DFT results

## TiOBr (Pmmn)
BEEF-vdW results
formation energy from the elements: -2.22 eV/atom

## Ni7Ga (I4/mmm)
HSEsol results
near-Fermi-level density of states (DOS, window half-width ≈ 0.2 eV): 0.252 states/eV per atom
spin polarization near the Fermi level: -4.00 %
maximum local spin moment: 0.979 μB

## AgAsF4 (Pmn2_1)
DFT (PBEsol) results
unit cell dimension a: 3.402 Å
lattice parameter b: 6.073 Å
cell parameter along the c axis: 7.436 Å
density: 5.593 g/cm3
average nearest-neighbor distance: 2.072 Å

## WZrTe4 (Cmm2)
OFR2 results
remark: doubtful: it includes the strain energy of another functional's geometry
formation energy from the elements: -0.41 eV/atom

## C6Cl2N2S4 (P2_1/c), (001) in-plane biaxial strain of -1.2%
HSE06+D3 results
computed band gap E_g: 1.45 eV

## Nb2Co3Al3 (P4mm), uniaxially strained by +2.25% along [110]
AM05 results
near-Fermi-level density of states (DOS, window half-width ≈ 0.2 eV): 0.719 states/eV per atom

## Ti2W2Cu3 (P3m1), lattice parameters set to Ta2Ti2Cu3 values
DFT (PBEsol) results
near-Fermi-level density of states (DOS, window half-width ≈ 0.2 eV): 0.872 states/eV per atom

## PbCu2TiS4 (I222), at 3 GPa
DFT (r2SCAN) results
unit cell dimension a: 6.018 Å
lattice parameter b: 6.857 Å
cell parameter along the c axis: 7.635 Å
density: 5.380 g/cm3
average nearest-neighbor distance: 2.315 Å
average of the 8 shortest interatomic distances from the Pb site: 3.061 Å